CuNbO3 (C2/m, no. 12) by MACE-MPA-0 (machine-learned potential) → enthalpy of formation -2.04 eV atom⁻¹
HfRh4Cu2Si (P4/mmm, no. 123) by r2SCAN → enthalpy of formation -0.63 eV atom⁻¹
Sn7Si2C3 (P3m1) by PBEsol → enthalpy of formation 0.49 eV atom⁻¹
Mn13Fe3 (Amm2, no. 38) by PBEsol (remark: doubtful) → enthalpy of formation -0.02 eV atom⁻¹
HoSb2O4Cl (P4/mmm, no. 123) by PBEsol → enthalpy of formation -2.04 eV atom⁻¹
AgCuHgGeS4 (Ama2, no. 40) by PET-OMat-S (machine-learned potential) → enthalpy of formation -0.17 eV atom⁻¹
YZnPb (P63/mmc) by PET-OMAD-S (machine-learned potential) → enthalpy of formation -0.48 eV atom⁻¹
Pb7SnSe8 (Fm-3m, no. 225) by HSE06 → enthalpy of formation -0.59 eV atom⁻¹